ordered Ga0.25Al0.75As [P-43m, no. 215]
functional: HSE06
calculated energy band gap: 1.9 eV
experiment: Ga0.25Al0.75As (alloy, F-43m): band gap = 2.0 eV (300 K, indirect, Schottky barrier photoresponse)

CoSi(BO3)2 [R-3, no. 148]
functional: r2SCAN+U
Curie temperature TC: 1.6 K
MFA critical temperature Tc: 2.6 K
Weiss constant θ: 2.6 K
magnon energy bandwidth: 0.73 meV
spin-wave exchange stiffness D: 0.79 meV Å²
micromagnetic exchange constant: 0.01 pJ/m

Bi2FeTiO6 [P21/c]
functional: r2SCAN+U
volume per atom: 12 Å3/atom

Ni2PdP [Cmcm, no. 63]
functional: r2SCAN
number of 3d electrons per nickel atom in filled states: 8.9
Ni 3d-band center vs. EF (occupied states): -2.13 eV
number of 4d electrons per palladium atom in filled states: 9.2
Pd 4d-band center vs. EF (occupied states): -3.42 eV
number of 3p electrons per phosphorus atom in filled states: 3.7
P 3p-band center vs. EF (occupied states): -5.95 eV

Sc5Ir4Sn [P4/mmm]
functional: r2SCAN
calculated energy band gap: 0.0 eV

Sc2Zn [Pnma, no. 62]
functional: r2SCAN
DOS at EF: 0.37 per eV per atom

GaGeBr [Cmcm, no. 63]
functional: r2SCAN+rVV10
effective mass of electrons in the layer plane: 0.091 m_e
electron effective mass mn* (density of states): 0.14 m_e
CB effective density of states at 300 K: 1.3e+18 cm⁻³
energy separation between the two lowest conduction bands: 0.15 eV
hole effective mass mh*: 0.16 m_e
in-plane effective mass of holes: 0.11 m_e

CsRu(NH3)6(ClO4)2Cl2 [R-3]
functional: HSE06
calculated energy band gap: 2.8 eV

MnNi6Al5 [Cmmm, no. 65]
functional: r2SCAN
mean Bader atomic volume of manganese: 10.8 Å3
mean Bader atomic volume of nickel: 16.9 Å3
mean Bader atomic volume of aluminum: 5.9 Å3

ZrGeF6 [Cmme, no. 67]
functional: r2SCAN+rVV10
magnitude of the Ge quadrupole coupling constant: 26.1 MHz
frequency of the uppermost Ge NQR line: 4.34 MHz

ordered Rb0.5K2.5As [P3m1, no. 156]
functional: r2SCAN+rVV10
electron band mass: 0.17 m_e

CuSnTeO6 [C2/c, no. 15]
functional: HSE06
size of the largest magnetic moment inside any copper atomic sphere: 0.80 μ_B